First-principles data

clean Co(0001) surface, reaction C5H7O2* + H2O → Hacac + OH* at a full inhibitor layer of acetylacetone (enol) (bound by Hacac → C5H7O2* + ½ H2; 2.7 per nm²), in-plane cell area 1.47 nm² by r2SCAN+rVV10 (remark: this method missed its lab check on layers' densities and losses) -> reaction energy (from the separated reactants to the adsorbed products) 0.27 eV, reaction energy (from the separated reactants to the separated products) 0.77 eV, desorption energy of the gaseous product 0.50 eV
methyl-terminated amorphous SiO2 with residual OH (2.8 Si-CH3 and 1.4 OH per nm²), a model of SiOCH, reaction O-[C3H9Si]* + Ni(dmap)2 → O-Ni(dmap)* + [C3H9Si]dmap (Ni(dmap)2 = bis(1-dimethylamino-2-propoxo)nickel) at a full inhibitor layer of (dimethylamino)trimethylsilane (bound by SiMe3(NMe2) + H* → SiC3H9* + C2H7N; 0.7 per nm²), in-plane cell area 1.45 nm² by HSE06-D3(BJ)//r2SCAN+rVV10 (remark: not checked against measurements; one patch of a glass that a learned potential made; the slab may have a lower form) -> reaction energy (from the separated reactants to the adsorbed products) 0.03 eV
clean Ru(0001) surface, reaction HfCl4 → HfCl3* + Cl* at a full inhibitor layer of (dimethylamino)dimethyl(3,3,3-trifluoropropyl)silane (bound by SiMe2(C2H4CF3)(NMe2) → SiC7H15NF3* + ½ H2; 1.9 per nm²), less one molecule per cell,, in-plane cell area 1.57 nm² by r2SCAN+rVV10 (remark: not checked against measurements; the inhibitors move aside, over an unknown barrier) -> reaction energy (from the separated reactants to the adsorbed products) -3.16 eV
Mo(cht)(CO)2*-decorated amorphous HfO2 (6.7 OH per nm²), made by Mo(cht)(CO)3 → Mo(cht)(CO)2* + CO, reaction Mo(cht)(CO)2* + H2 → Mo(cht)(CO)(H2)* + CO (with further changes of bonds), in-plane cell area 1.19 nm² by optB88-vdW//r2SCAN+rVV10 (remark: not checked against measurements; one patch of a glass that a learned potential made; the precursor's own reaction is doubtful; the reference surface relaxed to a lower form; the surface rearranged as it relaxed) -> reaction energy (from the separated reactants to the adsorbed products) 1.44 eV
clean Cu(111) surface, reaction Ru(EtCp)2 → Ru(EtCp)* + EtCp* (Ru(EtCp)2 = bis(ethylcyclopentadienyl)ruthenium) at a full inhibitor layer of 1,2,4-triazole (bound by triazole → C2H2N3* + ½ H2; 5.4 per nm²), less one molecule per cell,, in-plane cell area 1.48 nm² by rev-vdW-DF2//r2SCAN+rVV10 (remark: not checked against measurements; a product has no bond to the surface, and might desorb; the inhibitors move aside, over an unknown barrier) -> reaction energy (from the separated reactants to the adsorbed products) 1.44 eV
clean W(110) surface, reaction SiH2(NEt2)2 → SiH(NEt2)2* + H* (SiH2(NEt2)2 = bis(diethylamino)silane) at a full inhibitor layer of aniline (bound by aniline → C6H6N* + ½ H2; 2.7 per nm²), less one molecule per cell,, in-plane cell area 1.48 nm² by r2SCAN+rVV10 (remark: not checked against measurements) -> reaction energy (from the separated reactants to the adsorbed products) -2.73 eV
clean Ir(111) surface, reaction C4H9S* → C4H9* + S* at a full inhibitor layer of butanethiol (bound by BuSH → C4H9S* + ½ H2; 5.7 per nm²), in-plane cell area 1.59 nm² by optB88-vdW//r2SCAN+rVV10 (remark: r2SCAN+rVV10 missed its lab check on layers' densities and losses; the products may lie far above their lowest places) -> reaction energy (to the adsorbed products) 0.10 eV
bare TiN(100), reaction CoCp2 → C10H9Co* + H* (by C-H scission, with the H going to the surface's N; CoCp2 = bis(cyclopentadienyl)cobalt), 1.16 nm² cell by optB88-vdW//r2SCAN+rVV10 (remark: not checked against measurements) -> reaction energy (from the separated reactants to the adsorbed products) -0.01 eV
amorphous MoO3, OH coverage 4.1 nm⁻² (native MoOx model), reaction O-H* + Hf(NMe2)4 → O-Hf(NMe2)3* + HNMe2 (Hf(NMe2)4 = tetrakis(dimethylamido)hafnium) at a full inhibitor layer of 3-hexyne (bound by hexyne + H* → C6H11*; 2.7 per nm²), less one molecule per cell,, in-plane cell area 1.46 nm² by optB88-vdW//r2SCAN+rVV10 (remark: not checked against measurements; a surface atom is drawn up, over an unknown barrier; one patch of a glass that a learned potential made) -> reaction energy (from the separated reactants to the adsorbed products) -2.34 eV, reaction energy (from the separated reactants to the separated products) -1.56 eV
amorphous WO3, OH coverage 4.1 nm⁻² (native WOx model), reaction C5H13O3Si* + H2O → C5H14O3Si + OH* at a full inhibitor layer of trimethoxy(propyl)silane (bound by Si(nPr)(OMe)3 + H* → SiC5H13O2* + CH4O; 2.0 per nm²), in-plane cell area 1.46 nm² by rev-vdW-DF2//r2SCAN+rVV10 (remark: r2SCAN+rVV10 missed its lab check on layers' densities and losses; one patch of a glass that a learned potential made) -> reaction energy (from the separated reactants to the adsorbed products) -0.11 eV, reaction energy (from the separated reactants to the separated products) 0.87 eV, desorption energy of the gaseous product 0.98 eV
amorphous Al2O3 with 7.2 OH per nm², carrying the product of O-H* + MoCp2H2 → O-MoH2(C5H5)* + CpH, reaction MoH2(C5H5)* + H2 → MoH3* + CpH, in-plane cell area 1.11 nm² by ωB97M-V//r2SCAN+rVV10 (remark: not checked against measurements; one patch of a glass that a learned potential made; the slab has a lower form) -> reaction energy (from the separated reactants to the adsorbed products) 0.72 eV, reaction energy (from the separated reactants to the separated products) 3.11 eV, reaction energy (from the separated reactants to the separated products, with the surface annealed) 2.67 eV, desorption energy of the gaseous product 2.39 eV
Si(110), with one H on each top Si atom, reaction Si-H* + Si3H8 → Si-SiH3* + SiH3(SiH3), 1.25 nm² cell by optB88-vdW//r2SCAN+rVV10 (remark: not checked against measurements) -> reaction energy (from the separated reactants to the adsorbed products) -0.47 eV, reaction energy (from the separated reactants to the separated products) -0.19 eV, desorption energy of the gaseous product 0.28 eV